Computed values

tetragonal VMoTiO6 [P4_2nm, tetragonal]; PBEsol+DMFT; largest lasting moment of a d shell in the paramagnet 0.951 μB; largest instantaneous moment of a d shell 1.775 μB; mass enhancement of the quasiparticles 1.947
L21 FeCo2Si, point defect Ag_Fe, substitution level 1/8; PBEsol+DMFT; largest lasting moment of a d shell in the paramagnet 2.525 μB; largest instantaneous moment of a d shell 2.729 μB
tetragonal PtFe3(1 0 0) surface [I4/mmm, tetragonal], 3.7 Å slab; PBEsol+DMFT; largest lasting moment of a d shell in the paramagnet 2.719 μB; largest instantaneous moment of a d shell 2.871 μB
Cu3Au-type Ni3Mn; PBEsol+DMFT; largest lasting moment of a d shell in the paramagnet 3.337 μB; largest instantaneous moment of a d shell 3.541 μB
hexagonal Ga2Rh3La [P6/mmm, hexagonal], point defect Hg_Ga, 8.33% Hg doping; PBEsol+DMFT; largest lasting moment of a d shell in the paramagnet 0.046 μB; largest instantaneous moment of a d shell 1.192 μB
hexagonal BiIn2Ni6Sb [P-6m2, hexagonal], point defect V_Ni⁰ (next to 2 In, 6 Ni and 3 Sb), simulation box of 30 atoms; PBEsol+DMFT; largest lasting moment of a d shell in the paramagnet 0.096 μB; largest instantaneous moment of a d shell 0.987 μB
rhombohedral MnB2SnO6 [R-3, rhombohedral], point defect Si_B, substitution level 1/8; PBEsol+DMFT; largest lasting moment of a d shell in the paramagnet 4.870 μB; largest instantaneous moment of a d shell 4.883 μB
trigonal Ni2ScP2 [P-3m1, trigonal], point defect Zr_Sc, substitution level 1/6; PBEsol+DMFT; largest lasting moment of a d shell in the paramagnet 0.084 μB; largest instantaneous moment of a d shell 1.021 μB
orthorhombic W3Nb [Immm, orthorhombic]; PBEsol+DMFT; largest lasting moment of a d shell in the paramagnet 0.000 μB; largest instantaneous moment of a d shell 1.693 μB; mass enhancement of the quasiparticles 1.015
tetragonal Rh2CsAs2(1 0 1) surface [I4/mmm, tetragonal], 7.7 Å slab; PBEsol+DMFT; largest lasting moment of a d shell in the paramagnet 0.132 μB; largest instantaneous moment of a d shell 1.225 μB; mass enhancement of the quasiparticles 1.102
rhombohedral MnB2TiO6 [R-3, rhombohedral], point defect V_Ti⁰, simulation box of 40 atoms; PBEsol+DMFT; largest lasting moment of a d shell in the paramagnet 3.928 μB; largest instantaneous moment of a d shell 4.011 μB
triclinic Sn2CrBaF8 [P-1, triclinic], point defect Cu_Sn, substitution level 1/6; PBEsol+DMFT; largest lasting moment of a d shell in the paramagnet 3.906 μB; largest instantaneous moment of a d shell 3.941 μB
rhombohedral MnAgSe2 [R3m, rhombohedral]; PBEsol+DMFT (remark: not the ground state); largest lasting moment of a d shell in the paramagnet 3.796 μB; largest instantaneous moment of a d shell 3.941 μB
rhombohedral Ni3Pt4 [R3, rhombohedral]; PBEsol+DMFT; largest lasting moment of a d shell in the paramagnet 0.388 μB; largest instantaneous moment of a d shell 1.061 μB
AlCr2Ti2C3 MAX phase, point defect Hf_Ti, 25% Hf doping; PBEsol+DMFT; largest lasting moment of a d shell in the paramagnet 0.775 μB; largest instantaneous moment of a d shell 2.059 μB
trigonal Ni2LaMgAs2(10-10) surface [P-3m1, trigonal], 10.7 Å slab; PBEsol+DMFT; largest lasting moment of a d shell in the paramagnet 0.133 μB; largest instantaneous moment of a d shell 0.965 μB; mass enhancement of the quasiparticles 1.308
Cr3CAs [Cmcm], neutral Cr-on-As antisite, 30-atom cell; PBEsol+DMFT (remark: not the ground state); largest lasting moment of a d shell in the paramagnet 0.847 μB; largest instantaneous moment of a d shell 2.115 μB
tetragonal CuLuAs2 [P4/nmm, tetragonal], point defect Co_Cu, substitution level 1/8; PBEsol+DMFT; largest lasting moment of a d shell in the paramagnet 1.658 μB; largest instantaneous moment of a d shell 1.879 μB
ZrPdSi [Pnma], Ta substituting for Zr, 1 in 8; PBEsol+DMFT; largest lasting moment of a d shell in the paramagnet 0.020 μB; largest instantaneous moment of a d shell 0.798 μB
tetragonal Ni4SrSbAs2 [P4/mmm, tetragonal], point defect O_i⁰, simulation box of 32 atoms; PBEsol+DMFT; largest lasting moment of a d shell in the paramagnet 0.141 μB; largest instantaneous moment of a d shell 1.027 μB
TiF [R-3m]; PBEsol+DMFT; largest lasting moment of a d shell in the paramagnet 0.079 μB; largest instantaneous moment of a d shell 1.552 μB; mass enhancement of the quasiparticles 1.245
Hf3Ti4N7 [R3m]; PBEsol+DMFT; largest lasting moment of a d shell in the paramagnet 0.106 μB; largest instantaneous moment of a d shell 1.456 μB
cubic IrRuMgGe(1 1 0) surface [F-43m, cubic], 4.3 Å slab; PBEsol+DMFT; largest lasting moment of a d shell in the paramagnet 0.521 μB; largest instantaneous moment of a d shell 1.529 μB; mass enhancement of the quasiparticles 1.371
IrCo4 [I4/m], (101) surface, 8.9 Å film; PBEsol+DMFT; largest lasting moment of a d shell in the paramagnet 1.330 μB; largest instantaneous moment of a d shell 1.807 μB; mass enhancement of the quasiparticles 2.635